{"formula": "(101) surface of α-cristobalite SiO₂ with 4.9 Q³ silanols/nm²", "case": "band of the antisymmetric Hf-Cl stretch of Cl bonded to Hf (one mode per cell) at the reacting site after the step Zn-O-H* + HfCl4 → Zn-O-HfCl3* + HCl (earlier: ZnMe2 binds at O-H and loses Me as CH4, then H2O replaces the grafted group's Me with OH, releasing CH4), 1.6 nm² cell", "xc": "rev-vdW-DF2", "remark": "not checked against measurements; the product may have lower forms; less sure, as it couples to atoms that were held", "infrared intensity (per cell, field normal to the surface) [km/mol]": 52}
{"formula": "dimerized Si(100) slab (2×1 reconstruction, one terminal H per dimer atom)", "case": "band of the bend of SiH bonded to three Si (10 modes per cell) at the reacting site before the step Si-H* + Ir(acac)3 → Si-Ir(acac)2* + Hacac, 1.2 nm² cell", "xc": "DFT (PBEsol)", "remark": "not checked against measurements; rough, from few k-points", "infrared intensity (per cell, summed over both in-plane directions) [km/mol]": 2900}
{"formula": "amorphous InGaZnO4 with 6.9 OH per nm²", "case": "band of the Zr-O stretch of OH bonded to In and Zr (one mode per cell) at the reacting site before the step O-ZrCl3* + H2O → O-ZrCl2(OH)* + HCl (earlier: ZrCl4 binds at O-H and loses Cl as HCl), 1.2 nm² cell", "xc": "DFT (PBEsol)", "remark": "not checked against measurements; one small patch, and a learned potential made the glass; other bonds also changed, which the equation doesn't show; less sure, as it couples to atoms that were held", "infrared intensity (per cell, field normal to the surface) [km/mol]": 0.0}
{"formula": "β-Si₃N₄(0001) with 6.0 NH₂/nm² and 6.0 NH/nm²", "case": "band of the C-C stretch of CH3 bonded to C (the 3rd highest in wavenumber of 3 such; 2 modes per cell) at the reacting site after the step N-H* + Mo(NtBu)2(NMe2)2 → N-Mo(NtBu)2(NMe2)* + HNMe2, 1.5 nm² cell", "xc": "DFT (PBEsol)", "remark": "not checked against measurements; the product may have lower forms; rough, from few k-points", "infrared intensity (per cell, summed over both in-plane directions) [km/mol]": 32}